Q: What does r²SCAN give for hexagonal Ti₂PtAgAl₂ (P6̄m2)?
A: The electron occupation of the 3p subshell per aluminum atom is 2.6 and the centroid of the occupied Al 3p PDOS (E$_{F}$ = 0) is -3.25 eV.

Task: estimate the r²SCAN result for tetragonal MnCuAl$_{2}$ (P4/mmm).
Answer: real part of the dielectric function at 633 nm 2.2 and imaginary part of the relative permittivity at 633 nm 18

Q: What does r²SCAN give for tetragonal Ca$_{7}$Ni$_{4}$Sn$_{13}$ (P4/m)?
A: The B$_{0}$ is 61 GPa.

Task: estimate the r2SCAN+U result for rhombohedral CeCr$_{2}$VO$_{6}$ (R3).
Answer: hull distance 93 meV/atom and ρ$_{calc}$ 5.90 g/cm^3

Q: What does r2SCAN+rVV10 shifted to the HSE06 gap give for cubic Ba$_{2}$NpTiS$_{6}$ (Fm-3m)?
A: The direct absorption coefficient at 589 nm is 17 per μm and the ideal solar cell efficiency η (thickness L = 0.5 μm, direct absorption) is 31.2 %.

Q: What does r2SCAN+U+rVV10 give for monoclinic Rb₂LiTiBr₆ (C2/m)?
A: The electron density-of-states effective mass is 2.2 m0, the conduction band effective density of states N$_{c}$ at room temperature is 8e+19 per cm³, the energy separation to the next conduction band of the same spin is 0.06 eV, the energy separation to the opposite-spin conduction band minimum is 0.70 eV, the effective mass (holes) is 3.7 m0 and the m*$_{DOS}$,h is 2.8 m0.

Q: What does r2SCAN+rVV10 give for orthorhombic CH$_{3}$Cl$_{3}$Sn (Pnma)?
A: The average Bader charge of Sn is 1.90 e, the average Bader charge of C is -0.45 e, the average Bader charge of H is 0.10 e and the average Bader charge of Cl is -0.58 e.

Task: estimate the r²SCAN result for orthorhombic Sr$_{3}$Pd$_{2}$Au$_{9}$ (Immm).
Answer: small-sphere absorption in water over the 400–700 nm range 22 μm²/μm³ and small-sphere absorption in water over the 700–1350 nm range 6.6 μm²/μm³